First-principles data

1. the gas-phase dissociation PdCl2(cod) → PdCl(cod) + Cl, cod: 1,5-cyclooctadiene: ωB97M-V//ωB97X-D3(BJ) (remark: not checked against measurements) BDE at 0 K 2.82 eV
2. VF5 → VF4 + F (gas phase): CCSD(T)//ωB97X-D3(BJ) (remark: not checked against measurements; some of this molecule's thresholds have a large triples correction; a structure keeps a stray imaginary mode) BDE at 0 K 2.70 eV
3. the gas-phase dissociation BH(iPr)2 → BH(iPr) + iPr: ωB97M-V//ωB97X-D3(BJ) (remark: not checked against measurements) BDE at 0 K 4.19 eV
4. reaction Ru(CO)3(OH2)(g) → Ru(CO)3(g) + H2O(g): CCSD(T)//ωB97X-D3(BJ) (remark: not checked against measurements; some of this molecule's thresholds have a large triples correction) BDE at 0 K 0.99 eV
5. gas-phase dissociation BH(tBu)2 → BH(tBu) + tBu: PBE0-D3(BJ)//ωB97X-D3(BJ) (remark: not checked against measurements) BDE at 0 K 3.76 eV
6. gas-phase dissociation La(iPr-fmd)3 → La(iPr-fmd)2 + iPr-fmd, iPr-fmd: N,N'-diisopropylformamidinato: ωB97M-V//ωB97X-D3(BJ) (remark: not checked against measurements) BDE at 0 K 5.13 eV
7. gas-phase dissociation MnCp(CO)2(PF3) → Mn(CO)2(PF3) + Cp: B2GP-PLYP-D3(BJ)//ωB97X-D3(BJ) (remark: not checked against measurements; the double hybrid and the other functionals disagree; spin-contaminated) BDE at 0 K 6.40 eV
8. gas-phase dissociation TiH(vinyl)3 → TiH(vinyl)2 + C2H3: ωB97M-V//ωB97X-D3(BJ) (remark: not checked against measurements; unsure, as CCSD(T) disagrees) BDE at 0 K 2.62 eV
9. the gas-phase dissociation MnCp(CO)2(NCMe) → MnCp(CO)2 + MeCN, NCMe: acetonitrile: r2SCAN-D4//ωB97X-D3(BJ) (remark: not checked against measurements; the double hybrid and the other functionals disagree; a ground state's spin is unsure) BDE at 0 K 1.40 eV
10. reaction La(OAc)3(g) → La(OAc)2(g) + OAc(g): r2SCAN-D4//ωB97X-D3(BJ) (remark: not checked against measurements) BDE at 0 K 5.53 eV
11. the gas-phase dissociation Hf(CF3)(NMe2)3 → Hf(CF3)(NMe2)2 + NMe2: PBE0-D3(BJ)//ωB97X-D3(BJ) (remark: not checked against measurements) BDE at 0 K 4.21 eV
12. the gas-phase dissociation PMe2(NiPr2) → PMe(NiPr2) + CH3: ωB97M-V//ωB97X-D3(BJ) (remark: not checked against measurements) BDE at 0 K 3.05 eV
13. gas-phase dissociation CoCp(SMe2) → CoCp + Me2S: ωB97M-V//ωB97X-D3(BJ) (remark: not checked against measurements) BDE at 0 K 1.35 eV
14. gas-phase dissociation MnCp(OH) → MnCp + OH: CCSD(T)//ωB97X-D3(BJ) (remark: not checked against measurements) BDE at 0 K 4.21 eV
15. reaction Ge(GeH3)Cl3(g) → GeCl3(g) + GeH3(g): CCSD(T)//ωB97X-D3(BJ) (remark: not checked against measurements) BDE at 0 K 2.95 eV
16. reaction NbF4(NCO)(g) → NbF4(g) + NCO(g): CCSD(T)//ωB97X-D3(BJ) (remark: not checked against measurements) BDE at 0 K 3.88 eV
17. gas-phase dissociation MoO2(NEtMe) → MoO2 + NEtMe: CCSD(T)//ωB97X-D3(BJ) (remark: not checked against measurements; some of this molecule's thresholds have a large triples correction) BDE at 0 K 4.06 eV
18. gas-phase Pt(OH)(Me-amd) → Pt(OH) + Me-amd, Me-amd: N,N'-dimethylacetamidinato: r2SCAN-D4//ωB97X-D3(BJ) (remark: not checked against measurements) BDE at 0 K 3.83 eV
19. gas-phase dissociation MgCp(OSiMe3) → Mg(OSiMe3) + Cp: r2SCAN-D4//ωB97X-D3(BJ) (remark: not checked against measurements) BDE at 0 K 3.40 eV
20. gas-phase dissociation Ti(NHtBu)(OMe)3 → Ti(OMe)3 + NHtBu: PBE0-D3(BJ)//ωB97X-D3(BJ) (remark: not checked against measurements) BDE at 0 K 3.16 eV
21. reaction TiCl3(NCO)(g) → TiCl3(g) + NCO(g): CCSD(T)//ωB97X-D3(BJ) (remark: not checked against measurements; some of this molecule's thresholds have a large triples correction) BDE at 0 K 4.20 eV
22. gas-phase dissociation Hf(OMe)4(PMe3) → Hf(OMe)3(PMe3) + OCH3: B2GP-PLYP-D3(BJ)//ωB97X-D3(BJ) (remark: not checked against measurements) BDE at 0 K 5.11 eV
23. gas-phase dissociation TiCl3(hfac) → TiCl2(hfac) + Cl, hfac: hexafluoroacetylacetonato: r2SCAN-D4//ωB97X-D3(BJ) (remark: not checked against measurements) BDE at 0 K 3.10 eV
24. the gas-phase dissociation CoCp(CO)(NCMe) → Co(CO)(NCMe) + Cp, NCMe: acetonitrile: ωB97M-V//ωB97X-D3(BJ) (remark: not checked against measurements; a ground state's spin is unsure) BDE at 0 K 2.70 eV
25. the gas-phase dissociation MgPhCl → MgCl + Ph: B2GP-PLYP-D3(BJ)//ωB97X-D3(BJ) (remark: not checked against measurements) BDE at 0 K 3.11 eV
26. gas-phase dissociation PtCl2(PMe3) → PtCl(PMe3) + Cl: PBE0-D3(BJ)//ωB97X-D3(BJ) (remark: not checked against measurements; includes a large, rough spin-orbit shift) BDE at 0 K 3.47 eV
27. gas-phase dissociation Ru(vtms)(CO)4 → Ru(CO)4 + SiMe3(vinyl), vtms: vinyltrimethylsilane: B2GP-PLYP-D3(BJ)//ωB97X-D3(BJ) (remark: not checked against measurements) BDE at 0 K 1.38 eV
28. gas-phase dissociation P(NH2)(NHtBu)2 → P(NH2)(NHtBu) + NHtBu: B2GP-PLYP-D3(BJ)//ωB97X-D3(BJ) (remark: not checked against measurements) BDE at 0 K 3.19 eV
29. gas-phase dissociation CuCl(thf) → Cu(thf) + Cl, thf: tetrahydrofuran: CCSD(T)//ωB97X-D3(BJ) (remark: not checked against measurements) BDE at 0 K 4.98 eV
30. gas-phase dissociation Co(CO)(NO)(PMe3) → Co(CO)(PMe3) + NO: B2GP-PLYP-D3(BJ)//ωB97X-D3(BJ) (remark: not checked against measurements; spin-contaminated; an electronic state is unsure) BDE at 0 K 2.39 eV
31. gas-phase dissociation MnCp(CO)2(CNMe) → Mn(CO)2(CNMe) + Cp, CNMe: methyl isocyanide: ωB97M-V//ωB97X-D3(BJ) (remark: not checked against measurements; the double hybrid and the other functionals disagree) BDE at 0 K 4.38 eV
32. gas-phase dissociation Mo(NtBu)Me → Mo(NtBu) + CH3: CCSD(T)//ωB97X-D3(BJ) (remark: not checked against measurements; some of this molecule's thresholds have a large triples correction; a ground state's spin is unsure; spin-contaminated) BDE at 0 K 2.75 eV